the reaction RhH(CO)4* → RhH(CO)3* + CO* on Rh(111) by harmonic transition-state theory on RPBE//rev-vdW-DF2 (remark: a ligand is bound by another atom than usual; the barrier may be far too high, as the path may not begin at the reactant's lowest pose; it probably has a faster way to split) -> log10 of the reverse rate constant in s⁻¹ at 300 °C, per site at unit coverages 1.6